| Formula | Space group | Functional | Result |
|---|---|---|---|
| Ti₃Se | Cmcm | r2SCAN | ωp (E ∥ a) 2.2 eV; plasma energy ħω_p in the b direction 2.3 eV; c-axis plasma frequency 2.3 eV |
| KCu2Se2 | I4/mmm | r2SCAN | free-carrier plasma frequency 2.6 eV; Fermi-surface rms of the electron group velocity 0.33 ×10⁶ m/s; D(EF) including both spins 0.51 per eV per atom; electron-phonon interaction constant λel-ph 0.24; electron–phonon transport coupling constant λtr 0.28; phonon energy ħω where cumulative λtr(ω) reaches λtr/2 9.9 meV |
| Lu₅In₃O | I4/mcm | r2SCAN | free-carrier plasma frequency 1.6 eV; Fermi-surface rms of the electron group velocity 0.38 ×10⁶ m/s; D(EF) including both spins 0.17 per eV per atom; electron-phonon interaction constant λel-ph 0.11; electron–phonon transport coupling constant λtr 0.12; phonon energy ħω where cumulative λtr(ω) reaches λtr/2 12 meV |
| V₄AlC₃ MAX phase | - | r2SCAN | free-carrier plasma frequency 2.5 eV; Fermi-surface rms of the electron group velocity 0.26 ×10⁶ m/s; electron–phonon coupling-weighted log-average phonon energy ħω_log 37 meV; Allen–Dynes root-mean-square phonon frequency ω2 46 meV; λ⟨ω²⟩ 490 meV²; energy below which phonons contribute 50% of the EPC constant λ 34 meV |
| NiAs-type PtSb | P6₃/mmc | PBEsol with spin–orbit coupling | free-carrier plasma frequency 6.1 eV; Fermi-surface rms of the electron group velocity 0.78 ×10⁶ m/s; D(EF) including both spins 0.47 per eV per atom; electron-phonon interaction constant λel-ph 0.62; electron–phonon transport coupling constant λtr 0.64; phonon energy ħω where cumulative λtr(ω) reaches λtr/2 7.1 meV |
| ErFe4B | P6/mmm | PBEsol | majority-spin plasma energy 2.8 eV; Fermi-level DOS of majority-spin electrons 0.31 per eV per atom; λ (majority spin) 0.23; electron–phonon transport coupling constant λtr for majority-spin carriers 0.25; ħω_p (minority spin) 1.9 eV; density of states at the Fermi energy in the minority spin channel 0.49 per eV per atom |
| Nd3Pt2 | R-3 | r2SCAN | ωp (E ∥ a) 2.1 eV; c-axis plasma frequency 2.1 eV |
| RhGa₄Al | I4/mcm | r2SCAN | free-carrier plasma frequency 4.1 eV; Fermi-surface rms of the electron group velocity 0.52 ×10⁶ m/s; D(EF) including both spins 0.39 per eV per atom; electron-phonon interaction constant λel-ph 0.84; electron–phonon transport coupling constant λtr 0.83; phonon energy ħω where cumulative λtr(ω) reaches λtr/2 14 meV |